DFT results

PBEsol ΔSCF on r2SCAN+rVV10 geometries predicts that a surface Al atom (bonded to F and 3 N; 1.7 Å below the adsorbate-free surface's top heavy atom; one of 3 alike) beside intact adsorbed acetylacetone (enol) on AlN(0001), with three F for every four top Al atoms (coverage 1.00 per nm²) (remark: its lab check passed, but had no case like this; the slab has an unscreened polarization field; the slab's own field lowers the top's lines by roughly 0.55 eV against the substrate's; a bond of the surface opens) has an Al 2p3/2 binding energy shift relative to the substrate peak of -0.40 eV.
r2SCAN ΔSCF on r2SCAN+rVV10 geometries predicts that a surface Al atom (bonded to 3 O, and to C of the adsorbate; 0.1 Å below the adsorbate-free surface's top heavy atom) beside intact adsorbed GaMe3 on Al2O3 (amorphous, bare surface) (at a coverage of 0.90/nm²) (remark: its lab check passed, but had no case like this; one small patch, and a learned potential made the glass; partly dissociated, with a bond stretched by over 18%; at best metastable, as a reacted form is lower) has an Al 2p3/2 binding energy shift relative to the substrate peak of -0.75 eV, a ΔBE_initial(Al 2p3/2) vs. substrate peak of -0.85 eV and a final-state relaxation term in BE(Al 2p3/2) − BE(substrate Al 2p3/2) of 0.10 eV.